Simulation summary

compound; symmetry; system; functional; remark; result
gas-phase dissociation LaCl2(OMe) → LaCl2 + OCH3; -; -; PBE0-D3(BJ)//ωB97X-D3(BJ); not checked against measurements; ΔE_diss(0 K) 4.77 eV
gas-phase reaction AlMe2(Me-amd) → AlMe(Me-amd) + Me; -; Me-amd: N,N'-dimethylacetamidinato; PBE0-D3(BJ); -; "Al-C bond distance to the departing ligand in the reactant complex 1.963 Å; total WMBO to the leaving ligand 0.79; inverse compliance constant of the breaking bond 222 N/m; net Bader charge on the leaving group in the reactant -0.78 e; electronic dissociation energy with fragments kept at their geometries in the reactant 396 kJ/mol"
surface reaction CH₃CHO_ads → CH₃CO_ads + H_ads on RhAl(110), Al/Rh termination; -; -; r2SCAN+rVV10//rev-vdW-DF2; not checked against measurements; ΔE_r (each adsorbed species calculated separately) -0.54 eV
InGaZnO₄ (IGZO); #10; Mn_{Ga}, with its cations ordered, in its lowest form at each charge; HSE06; "the supercell may bias an open shell's anisotropy; not checked against measurements"; "lowest principal value of the force dipole tensor at defect charge q = 0 (positive when it dilates the crystal) -2.0 eV; middle principal value of the elastic dipole tensor P_ij at q = 0 (positive = expands the crystal) 2.2 eV; largest eigenvalue of the defect force-dipole tensor at charge 0 (positive when the defect expands the lattice) 3.2 eV"
In-Ga-Zn oxide (amorphous, 1:4:1 metal atomic ratio); -; "Ga atom (bonded to 5 O; 3.69 Å from the defect) at interstitial H (charge +1; as a hydroxyl; nearest metals Ga at 2.4 Å, Ga at 2.6 Å, In at 2.6 Å, Ga at 2.8 Å and Ga at 2.9 Å)"; r2SCAN; "not checked against measurements; a learned potential made the glass; includes a lasting rearrangement of the glass; without the cell's charged background, about 0.2 eV higher per unit of positive charge; with the core hole its sign may differ"; "initial-state Ga 1s core-level shift (CLS) from the mean Ga binding energy in the defect-free film 0.01 eV; change in the atom's initial-state Ga 1s binding energy on introducing the defect 0.06 eV"
4H-silicon carbide; -; Fe_{C}, 4H polytype, quasi-cubic (k) C site, neutral, Fe relaxed off the site, like an interstitial beside a vacancy, 1e20 defects/cm³; HSE06 (partly with r2SCAN force constants) + T-matrix and Boltzmann transport; "the same calculation in r2SCAN missed its lab check; from a small supercell, whose images affect the defect strongly"; "mode-averaged phonon-defect scattering rate at ν = 2 THz 0.62 ns⁻¹; mode-averaged phonon-defect scattering rate at ν = 3 THz 5.4 ns⁻¹; mode-averaged phonon-defect scattering rate at ν = 4 THz 100 ns⁻¹; mode-averaged phonon-defect scattering rate at ν = 6 THz 210 ns⁻¹; mode-averaged phonon-defect scattering rate at ν = 8 THz 150 ns⁻¹; mode-averaged phonon-defect scattering rate at ν = 12 THz 150 ns⁻¹"
pristine Ta(110); -; ordered monolayer of the phosphonic acid C6H7O3P (R-PO(OH)2 → RPO3H* + ½ H2, R = phenyl); BEEF-vdW on rev-vdW-DF2 geometries; "not checked against measurements; a small difference, which magnifies errors"; reaction energy ΔE_r per molecule inserted into the monolayer (from 3.72 to 4.35 molecules/nm², negative if downhill) -3.0 eV
amorphous Zr2Al2O7; -; reaction Al-O + H2O → Al-OH + H-O of one molecule with one Al-O bond, at one 1.82 Å bond picked as typical, with the attacked Al bonded to 5 O, and the leaving O to 1 Al and 2 Zr at angles of 108° and 136° to the bond; r2SCAN on r2SCAN+rVV10 geometries; "barely checked against measurements; a learned potential made the glass; other bonds change too; probably about 0.2 eV too low, to judge by coupled cluster on molecules; the search is unsure in glasses with a metal; the attacked bond doesn't fully break; a higher saddle may lie on the way"; saddle-point energy (isolated molecule + pristine glass taken as zero) 1.44 eV
the reaction CH3CH* → CH3* + CH* on Si-terminated tetragonal WSi2(112); -; -; harmonic transition-state theory on optB88-vdW//rev-vdW-DF2; "the same calculation in rev-vdW-DF2 missed its lab check on barriers; the surface itself rearranges"; "log10 of the forward rate coefficient in s⁻¹ at 200 °C -5.9; log10 of the forward rate coefficient in s⁻¹ at 300 °C -2.6; log10 of the forward rate coefficient in s⁻¹ at 400 °C -0.2; 300 °C reverse rate constant per site at unit coverages, log10(k/s⁻¹) -10.7"
OH-covered amorphous HfO₂ (6.7 nm⁻²); -; etch step *Hf + *OH + HF(g) + H2O(g) → *Hf-F + H2O(g) + H2O(g) (HF turning OH into H2O, with H2O as the proton's relay), 1.19 nm² cell; transition-state theory on ωB97M-V//r2SCAN+rVV10; "not checked against measurements; one patch of a glass that a learned potential made; the barrier may be largely the molecule's release from another site; the products lie above the transition state"; "log10 of the rate constant (s⁻¹) from the adsorbed state at 25 °C 5.3; log10 of the rate constant (s⁻¹) from the adsorbed state at 250 °C 8.4; log10 of the rate constant (s⁻¹) from the adsorbed state at 600 °C 10.1"
bare TiN(100) surface; -; "reaction MoO2Cl* → MoO2* + Cl* (further dissociation; following MoO2Cl2 → MoO2Cl* + Cl*; the grafted Mo is bonded to one N and one Ti of the surface), 1.16 nm² cell"; rev-vdW-DF2//r2SCAN+rVV10; not checked against measurements; energy of reaction to the product, lowest-energy site found 0.37 eV
diamond cubic Si; Fd-3m; Al on Si's site next to interstitial O, charge 0, spin 1/2, about Cs symmetry, nucleus: Si with 4 Si at 2.31 to 2.36 Å, 2.31 Å from the atom with the most spin; HSE06; "this charge is never the stable one; probably depends on the cell's size; sensitive to the k-mesh; rough, as it's sensitive to the k-mesh; the isotropic part lacks core polarization"; "eigenvalue of A(²⁹Si) closest to zero 1.54 MHz; ²⁹Si principal hyperfine coupling constant (intermediate in magnitude) 3.23 MHz; silicon-29 hyperfine interaction along the principal axis of strongest coupling -13.5 MHz"
decomposition of surface-bound ZnF₂ to surface-bound ZnF and fluorine adatom on Ir(111); -; -; optB88-vdW//rev-vdW-DF2; the same calculation in rev-vdW-DF2 missed its lab check; "forward activation barrier from the adsorbed reactant 0.16 eV; transition-state energy referenced to the vapor-phase reactant -1.22 eV"
methylated silica glass (SiCOH) with three Si atoms per methyl group (simulation cell Si₃₀C₁₀O₅₅H₃₀); -; reaction Si-CH3 + HF → Si-F + CH4 of one molecule with one Si-CH3 bond, at one 1.84 Å bond picked as typical, with the attacked Si bonded to 3 O and 1 C, and the leaving C to 3 H and 1 Si at angles of 111°, 111° and 111° to the bond, with the molecule beside it, before it reacts; r2SCAN+rVV10; the glass is a bond-switching model; "interatomic distance from the attacked Si center to the leaving-group C 1.83 Å; r(Si_attacked–F_molecule) 4.13 Å; internuclear distance r from the transferred H to the F of the attacking molecule 0.95 Å; C···H distance (leaving atom to transferred atom) 3.80 Å"
gas-phase dissociative ionization e⁻ + 1,4-C6H4(NH2)2 → C6H6N (SMILES Nc1cc[c]cc1) + NH2⁺ + 2 e⁻; -; parent molecule: 1,4-diaminobenzene; r2SCAN-D4//ωB97X-D3(BJ); -; thermochemical onset at 0 K 15.20 eV
the gas-phase dissociation NiCl(NH2)⁺ → Ni(NH2) + Cl⁺; -; -; ωB97M-V//ωB97X-D3(BJ); "not checked against measurements; a ground state's spin is unsure; spin-contaminated"; ΔE_diss(0 K) 7.69 eV
one molecule of N₂ on freestanding holey graphene with one carbon hexagon removed and the 6 C atoms bordering the hole exchanged for N; -; -; RPBE-D3(0) on r2SCAN+rVV10 geometries; "r2SCAN+rVV10 missed its lab check on the few such cases measured; partly strain, at r2SCAN+rVV10's lattice constant"; "relative energy of the membrane-crossing TS (free gas + sheet = 0) 0.50 eV; barrier to pass through the sheet from its deepest physisorption well 0.66 eV"
Ca5Pd2; C2/c; r2SCAN structure, axes b < c < a; LAK + Boltzmann transport with a constant mean free path; the same calculation in r2SCAN missed its lab check; "apparent carrier concentration from the magnitude of the mean Hall coefficient at 295 K 1.56 ×10²² cm⁻³; μ_H(295 K) per nm of mean free path 1.54 cm²/Vs"
5-layer stack of WSe2 in AbA CaC BcB CbC BaB stacking; -; sites lettered from the bottom, anions in capitals; HSE06 on r2SCAN+rVV10 geometries; not checked against measurements; "VB edge position at Γ relative to E_vac on the upper side -5.262 eV; VBM weight on layer 1 from the bottom 12 %; VBM weight on layer 2 from the bottom 37 %; VBM weight on layer 3 from the bottom 32 %; VBM weight on layer 4 from the bottom 16 %; VBM weight on layer 5 from the bottom 3 %"
Ge(001)-(2×1) with no spectator adsorbates around the reaction site; -; reaction I* + H* → HI(g) (recombinative desorption) at facing atoms of two dimer rows (Ge-I and Ge-H), 2.56 nm² cell; HSE06-D3(BJ)//r2SCAN+rVV10; "r2SCAN+rVV10 missed its lab check on barriers; no saddle was found"; forward reaction barrier, E_a,fwd 2.00 eV
3R-molybdenum disulfide; #160; Mg_{Mo}; r2SCAN+rVV10 with HSE06 band edges; -; maximum stable charge state, q_max 0.00 e
clean C54 TiSi₂(001) surface; -; "surface Ti atom (bonded to 8 Si, and to Cl of the adsorbate; 0.1 Å above the adsorbate-free surface's top heavy atom) beside intact adsorbed AlMe2Cl, coverage 0.64 per nm²"; RPBE ΔSCF on r2SCAN+rVV10 geometries; "its lab check passed, but had no case like this; the thin slab distorts; the surface is metastable, as it has a lower form; at best metastable, as a reacted form is lower"; binding energy offset of the titanium 2p3/2 photoemission peak from the substrate's own peak 0.68 eV
gas-phase dissociation MoO2MeCl⁺ (rearranged) → MoO2Me + Cl⁺; -; -; ωB97M-V//ωB97X-D3(BJ); not checked against measurements; ΔE_diss(0 K) 8.17 eV
Hf₀.₅Zr₀.₅O₂ in the antipolar Pbca structure with a cation-site Si doping level of 12.5%; -; stress-free, one quasi-random Hf14Zr14Si4O64 cell; r2SCAN+rVV10; -; crystal volume per cation-sublattice site 32.92 Å3
α-In2Se3-type monolayer of In2S3 in its polar form; -; the polar form is taken with its fourfold metal below and sixfold above, doped by two symmetric gates, carriers at 300 K, atoms held fixed; PBEsol with spin-orbit coupling; "not checked against measurements; rough if the carriers fill a light pocket"; "E_F relative to the VBM (p_s = 10×10¹³ cm⁻²) -24 meV; E_F relative to the VBM (p_s = 3×10¹³ cm⁻²) 19 meV; E_F relative to the VBM (p_s = 1×10¹³ cm⁻²) 52 meV; E_F − E_C at n = 1×10¹³ cm⁻² 87 meV; E_F − E_C at n = 3×10¹³ cm⁻² 264 meV"
freestanding (001)-oriented monoclinic ZrO₂ (P21/c) thin film with a thickness of 6 cation layers; -; with 1 HCl taken up on each face per 27 Å² cell; r2SCAN on r2SCAN+rVV10 geometries; not checked against measurements; "γ_surf (mean of both faces, relative to the crystal and free HCl at 0 K) 0.43 J m-2; E_form from bulk monoclinic P21/c and free molecular HCl at 0 K 121.5 meV per cation; adsorption energy per HCl relative to the bare film (negative if favorable) -1.918 eV"
monoclinic (P21/c) Hf₀.₅Zr₀.₅O₂ with Y on 6.25% and Ce on 3.12% of cation sites and compensating vacancies on 1.56% of O sites; -; stress-free, one quasi-random Zr15Hf14Y2CeO63 cell; HSE06 on r2SCAN+rVV10 geometries; not checked against measurements; "highest occupied electronic level measured from that of the polar Pca2_1 structure, with energies lined up at the anions 0.01 eV; conduction band edge relative to that of the polar Pca21 phase, with levels aligned at the anions 0.24 eV"
reaction Al(N(CH3)2)(MeCp)* → Al(N(CH3)2)* + (MeCp)* on Al/Sc-terminated Al3Sc(111); -; -; rev-vdW-DF2; "this method missed its lab check; the surface itself rearranges"; forward activation barrier from the adsorbed reactant 0.32 eV
the gas-phase dissociative ionization e⁻ + RuFCl → RuF + Cl⁺ + 2 e⁻; -; -; PBE0-D3(BJ)//ωB97X-D3(BJ); not checked against measurements; thermochemical onset at 0 K 17.28 eV
amorphous SiO₂ with 4.1×10¹⁴ OH/cm²; -; (benzene)(1,3-cyclohexadiene)ruthenium adsorbed, 1.45 nm² cell, gas at 10 Pa; transition-state theory on r2SCAN+rVV10; "not checked against measurements; one patch of a glass that a learned potential made; the slab has a lower form"; log10 of the equilibrium site occupancy (fraction of sites) by the intact molecule at 250 °C, neglecting reactions -4.6
In-Ga-Zn oxide (amorphous, 1:1:4 metal atomic ratio); -; "O atom (bonded to 1 In, 1 Ga and 1 Zn; 2.77 Å from the defect) at interstitial H (charge -1; as a hydroxyl; nearest metals Zn at 2.3 Å, In at 2.6 Å, Ga at 2.7 Å, In at 2.8 Å and Ga at 2.8 Å)"; r2SCAN; "such values missed their lab check; a learned potential made the glass; it may ionize in a larger cell; metals trap two of the electrons, and in HSE06 such forms are almost never as stable as charge +1"; "¹⁷O quadrupolar coupling constant C_Q 4.61 MHz; asymmetry parameter of the nuclear quadrupole interaction 0.52"
YCl₃⁻ formation from gaseous YCl₃(C₂H₄) by electron-induced dipolar dissociation with loss of C₂H₄⁺; -; -; CCSD(T)//ωB97X-D3(BJ); not checked against measurements; thermochemical onset at 0 K 9.73 eV